Simulation summary

Fdd2 Ag2O3(110) on Fm-3m PbS(111) was studied in r2SCAN+rVV10, where its interface dipole equals 2.41 eV.